Compound; Space group; Functional; Net magnetic moment [μB per atom]
Pt₂Ga; Pnma, #62; DFT-r2SCAN; 0.0
BaHfSi3O9; P321; DFT-r2SCAN; 0.0
MgGaS₂Cl; P-3m1, #164; r²SCAN+rVV10; 0.0
In₂SiO₅; Pnnm, #58; DFT-HSE06; 0.0
Li₂Sr₃CaY₂Mg₁₀N₁₂; P3m1, #156; DFT-r2SCAN; 0.0
LaTcRuSi₂; I-4m2, #119; DFT-r2SCAN; 0.0
Si₂SeS₃; Cccm, #66; r²SCAN+rVV10; 0.0
NiCu₃Ga; Cm, #8; DFT-r2SCAN; 0.0